Calculated properties

Cd2ScTaO6 [P-31c] by HSEsol => volume 12 Å³ per atom
Cu12Si [Im-3] by DFT-r2SCAN => volume 12 Å³ per atom
Ga12O17 [P6_3mc] by DFT-r2SCAN => volume 12 Å³ per atom
EuMg8Hg23Te32 [P-42m] by r2SCAN+rVV10 => volume 35 Å³ per atom
CsNaBa2Hg2Te2Se2F2 [Cm] by r2SCAN+rVV10 => volume 30 Å³ per atom
Li2HfO3 [C2/m] by DFT-r2SCAN => volume 10 Å³ per atom
HgMo2Te4 [R-3m] by HSE06+D3 => volume 24 Å³ per atom
Ti3P4 [R-3m] by DFT-r2SCAN => volume 17 Å³ per atom